First-principles data

Compound; Space group; Case; Theory; Remark; Charge-state transition level (2−/0) referenced to the VBM [eV]; Pressure coefficient of ε(0/-2) − EV [meV/GPa]; ∂(E_CBM − ε(0/-2))/∂P [meV/GPa]
wurtzite AlN; P63mc; Ge on Al's site next to Mg on Al's site, in its lowest form at each charge; HSEsol; "the pair may not be bound; not checked against measurements"; 5.23; 28; 14